Simulation summary

Mn_2 on single-layer MoS2
functional: r2SCAN+rVV10
remark: this method missed its lab check; reactions weren't searched for, so a lower one may exist
ΔE (surface-bond-breaking vs lowest-energy intact configuration): -2.17 eV

the gas-phase dissociative electron attachment e⁻ + RuF3(OH) → RuF2(OH)⁻ + F
functional: PBE0-D3(BJ)//ωB97X-D3(BJ)
remark: not checked against measurements; a ground state's spin is unsure
thermochemical threshold at 0 K: 1.24 eV

In-Ga-O in the amorphous phase (In:Ga at. ratio 3:1), Ga atom (bonded to 4 O at 1.79 to 1.89 Å), defect-free, melt-quenched sample 3
functional: LAK on r2SCAN geometries
remark: such values missed their lab check; a learned potential made the glass
⁷¹Ga C_Q: 19.6 MHz

low-density amorphous InGaZnO4 (5.53 g/cm³), Ga atom (bonded to 5 O; 3.65 Å from the defect) at interstitial H (charge -1; as H on metal; nearest metals Ga at 1.7 Å, Zn at 1.8 Å, Zn at 2.1 Å, Zn at 3.3 Å and Ga at 3.7 Å)
functional: HSE06 on r2SCAN geometries
remark: such values missed their lab check; a learned potential made the glass; usually not the lowest form at this charge; includes a lasting rearrangement of the glass
⁷¹Ga C_Q: -26.1 MHz

cubic yttrium sesquioxide (space group Ia-3), interstitial As diffusion, path: the lowest for long-range travel, charge -1
functional: r2SCAN
remark: a rival form or path lies close; not checked against measurements
pressure derivative of the migration barrier, dE_m/dP: -0.9 Å³
lowest slope of migration energy vs. tensile biaxial strain in the (001) plane among hop orientations: -112 meV/%
biaxial strain sensitivity of the activation energy for migration, (001) plane, tension positive, signed maximum over orientations: 74 meV/%
smallest signed change in migration barrier per unit tensile strain over all orientations, uniaxial stress along [110]: -91 meV/%
largest (most positive) strain coefficient of the migration energy among orientations, under uniaxial tension along [110]: 85 meV/%

amorphous In-Zn oxide (In:Zn = 1:2), O atom (bonded to 1 In and 3 Zn; 2.21 Å from the defect) at interstitial H (charge +1; as a hydroxyl; nearest metals Zn at 2.4 Å, Zn at 2.6 Å, Zn at 2.6 Å, In at 2.7 Å and Zn at 2.8 Å)
functional: r2SCAN
remark: such values missed their lab check; a learned potential made the glass
nuclear quadrupole coupling constant C_Q of ¹⁷O: 2.50 MHz
asymmetry ηQ of the quadrupole coupling tensor: 0.72

amorphous In2O3, O atom (bonded to 3 In; 3.03 Å from the defect) at an O vacancy (charge +2; the missing O was bonded to 3 In; nearest metals In at 2.4 Å, In at 2.6 Å, In at 2.8 Å, In at 3.8 Å and In at 3.9 Å)
functional: HSE06 on r2SCAN geometries
remark: such values missed their lab check; a learned potential made the glass
nuclear quadrupole coupling constant C_Q of ¹⁷O: 4.52 MHz

wurtzite Al0.67Sc0.33N with substitutional Mg on 6.25% of cations, charge-compensated by N vacancies on 2.08% of the N sublattice, no applied stress, one SQS realization with cell contents Al29Sc16Mg3N47
functional: HSE06
remark: the same calculation in r2SCAN+rVV10 missed its lab check
ion-clamped dielectric constant perpendicular to c: 4.77
optical dielectric constant along the c-axis: 5.02

bare W(110) surface, reaction HfI4 → HfI3* + I*, surface cell area 1.13 nm²
functional: r2SCAN+rVV10
Hf–I separation at the saddle point for the bond that breaks: 4.06 Å
lower bound on the imaginary frequency along the reaction coordinate at the transition state: 51 cm-1
ZPE correction to the transition-state energy, relative to the separated reactants: 0.01 eV

cubic MgO (magnesium monoxide) (space group Fm-3m), O recoil, PKA coordinated by 6 Mg, 184-atom supercell, 0 K, recoil about 3° off [110] and 44° from the direction to a bonded neighbor, impact parameter 0.2 Å with the O atom 3.0 Å ahead, single trajectory, PKA energy 20.6 eV
functional: r2SCAN molecular dynamics
t(E_pot,max): 54.8 fs
PKA displacement at the potential energy maximum: 2.92 Å
Mg–Mg distance of closest approach in the simulation cell: 2.41 Å
closest approach between any magnesium atom and any oxygen atom in the cell: 1.54 Å
O–O distance of closest approach in the simulation cell: 1.27 Å

Si(111), with one Cl on each top Si atom, then modified (Cl replaced by F: 5.2 per nm²), recoil ejection of F from the surface, kick along the outward normal to the F atom, which has 1 F-Si bond to the surface and lies 0.45 Å below the highest atom, 1.15 nm² cell at 0 K, one trajectory after a recoil of 6.719 eV
functional: r2SCAN molecular dynamics
ΔPE at 6.86 fs: 1.74 eV
ΔPE at 15.32 fs: 3.50 eV
ΔPE at 24.36 fs: 4.57 eV
ΔPE at 38.51 fs: 5.41 eV
ΔPE at 56.6 fs: 5.85 eV

gas-phase reaction Mo(cyclo[CH2CHCHCHCHCHCH])(CO)2 + SiH(OSiH3)3 → MoH(cyclo[CH2CHCHCHCHCHCH])(Si(OSiH3)3)(CO)2, second reactant: a molecular model of a hydride; surface modeled: silica
functional: ωB97M-V//ωB97X-D3(BJ)
remark: not checked against measurements; the bond is only partly broken in the product
ΔH of reaction at 298 K: -127.1 kJ/mol
Gibbs free energy change for the reaction at 100 °C and 1 bar: -48.2 kJ/mol
Gibbs free energy change for the reaction at 200 °C and 1 bar: -27.0 kJ/mol
Gibbs free energy change for the reaction at 300 °C and 1 bar: -6.0 kJ/mol
Gibbs free energy change for the reaction at 400 °C and 1 bar: 14.9 kJ/mol

one Ne atom on free-standing graphene with a 21.8° tilt boundary of pentagons and heptagons
functional: transition-state theory on HSE06-D3(BJ) on r2SCAN+rVV10 geometries
remark: not checked against measurements; rough, by a factor of ten or more; no tunnelling
log10(rate/s⁻¹) for single-pore barrier crossing from the gas (p = 1 bar, T = 25 °C): -218.7
log10(rate/s⁻¹) for single-pore barrier crossing from the gas (p = 1 bar, T = 400 °C): -93.8

CH3CH* → CH2CH* + H* on Ir(211)
functional: harmonic transition-state theory on RPBE//rev-vdW-DF2
200 °C forward rate constant, log10(k/s⁻¹): 9.0
300 °C forward rate constant, log10(k/s⁻¹): 9.6
400 °C forward rate constant, log10(k/s⁻¹): 10.0
log10 of the backward rate constant in site⁻¹ s⁻¹ at 300 °C and unit coverages: 5.8

HfCl4 adsorbed on the clean Mo(110) surface, adsorbed as the whole molecule, 0.89 per square nanometre
functional: r2SCAN+rVV10
surface distortion energy: 0.29 eV
molecular deformation energy on adsorption: 3.37 eV
adsorbate-surface interaction energy relative to the deformed fragments: -6.89 eV
non-local van der Waals contribution to the adsorption energy: -0.80 eV
adsorption-induced change in zero-point energy: 0.01 eV
highest harmonic vibrational frequency of the adsorbate: 284 cm-1

In-Ga-Zn oxide (amorphous, 3:1:2 metal atomic ratio), O atom (neighbours Ga at 1.89 Å (which has 4 O), Zn at 2.00 Å (3 O), In at 2.20 Å (6 O), In at 2.41 Å (6 O); 2.61 Å from the defect) at an O vacancy holding one H (charge +1; as H on metal; the missing O was bonded to 3 In and 1 Zn; nearest metals Zn at 1.7 Å, In at 2.2 Å, In at 2.5 Å, In at 2.6 Å and In at 3.4 Å)
functional: HSE06 ΔSCF on r2SCAN geometries
remark: not checked against measurements; a learned potential made the glass; includes a lasting rearrangement of the glass; without the cell's charged background, about 0.2 eV higher per unit of positive charge
O 1s chemical shift in binding energy, referenced to the average of all O sites in the defect-free film: 0.38 eV

Si3N4(0001) (β phase, NH2: 6.0 nm⁻², NH: 6.0 nm⁻²), surface N atom (bonded to 2 H and Si, and to Ir of the adsorbate; 0.3 Å above the adsorbate-free surface's top heavy atom) beside the adsorbed product of the step N-H* + Ir(acac)3 → N-Ir(acac)2* + Hacac, at a coverage of 0.67/nm²
functional: PBEsol ΔSCF on r2SCAN+rVV10 geometries
remark: its lab check passed, but had no case like this; the product may have lower forms
binding energy Eb of the nitrogen 1s level with respect to the vacuum level of the surface without adsorbates (calibrated to one measured line): 403.44 eV
ΔBE(N 1s) vs. the substrate peak: 2.88 eV

orthorhombic TiSi2 (titanium disilicide) (space group Cmcm), V_Ti
functional: RPBE + transition-state theory with r2SCAN vibrations
remark: the same calculation in r2SCAN missed its lab check on diffusion in compounds; a lower path may exist
log10 of the defect diffusion coefficient along the c axis in cm²/s at 300 °C: -32.5

step from cyclo[C(CHC)CHCHCHCHCH]* and O* (initial state) to cyclo[C(CC)CHCHCHCHCH]* and OH* (final state) on the Ru(10-15) facet
functional: rev-vdW-DF2
remark: this method missed its lab check
activation energy relative to the separately adsorbed reactants: 1.73 eV

wurtzite GaN (space group P63mc), vacancy of N next to interstitial H, net spin 0 μB at charge +2 and 1 μB at charge +1
functional: DD-r2SCAN
remark: one charge is never the lowest (negative U); one vibration describes it poorly; from an extrapolated curve; such values missed their lab check
S (q = +1, from the q = +2 geometry): 25

gas-phase dissociative ionization e⁻ + SiI(NMe2)3 → Si(NMe2)3 + I⁺ + 2 e⁻
functional: r2SCAN-D4//ωB97X-D3(BJ)
remark: not checked against measurements
thermochemical threshold at 0 K: 13.82 eV

In-Ga-Zn oxide (amorphous, 2:1:1 metal atomic ratio), O atom (bonded to 2 In and 1 Zn at 1.88 to 2.12 Å), defect-free, melt-quenched sample 4
functional: r2SCAN with semicore states
remark: such values missed their lab check; a learned potential made the glass
nuclear quadrupole coupling constant C_Q of ¹⁷O: 4.03 MHz

amorphous Al2O3 on amorphous In3GaZn2O8, Ga atom (bonded to 4 O at 1.81 to 1.90 Å; 4.3 Å into the amorphous In3GaZn2O8 from the interface) in a stack
functional: HSE06 ΔSCF
remark: atoms' shifts narrowly missed their lab check; one small model of the interface
Ga 2p CLS vs. mean BE inside a-In3GaZn2O8: 0.21 eV

TiN(111) surface with a full O monolayer at bulk-continuation N sites, one in three O present as O-H, Hf(NO3)4 adsorbed, surface cell area 0.93 nm²
functional: r2SCAN+rVV10
remark: includes a rearrangement of the surface
adsorption-induced change in cell dipole moment, positive with the positive end outward: -0.97 e Å
adsorbate-induced work function shift: 1.88 eV
shift in the adsorption energy due to zero-point vibrations: 0.00 eV
entropy of adsorption in the harmonic approximation at 250 °C and 1 bar: -238 J/(mol K)